Simulation summary

| crystal | space group | system | theory | remark | result |
|---|---|---|---|---|---|
| Ga⁻ + H channel of DEA to gaseous GaH | - | - | PBE0-D3(BJ)//ωB97X-D3(BJ) | not checked against measurements; an atom's spin-orbit lowering may be too small | thermochemical threshold E<sub>th</sub>(0 K) 2.35 eV |
| quartz (silica) | P3<sub>2</sub>21, No. 154 | S–P defect pair (SO–PSi), charge +1, atom: S with 1 P at 2.00 Å and 1 Si at 2.13 Å, part of the defect | r²SCAN | - | ground-state Bader charge of S -0.98 e |
| Gd/F co-substituted polar orthorhombic Hf<sub>0.5</sub>Zr<sub>0.5</sub>O<sub>2</sub>, Gd at 6.25% of the cation sublattice and F at 3.12% of the anion sublattice | - | stress-free, one quasi-random Hf15Zr15Gd2O62F2 cell, uniform polarization reversal with oxygen crossing the cation planes, through Pbcm | HSE06 on r2SCAN+rVV10 geometries | not checked against measurements | barrier height for polarization switching 169.7 meV per formula unit |
| pristine RuAl(110) | - | Al atom (bonded to H and N, and to 2 Ru of the surface) of intact adsorbed AlH3(NMe3), coverage 1.00 per nm² | r2SCAN+rVV10 | partly dissociated, with a bond stretched by over 18% | length of the Al–H bond 1.61 Å; length of the Al–N bond 2.09 Å; length of the Al-Ru bond to the substrate 2.52 Å; vertical position with respect to the top non-H surface atom prior to adsorption 2.1 Å |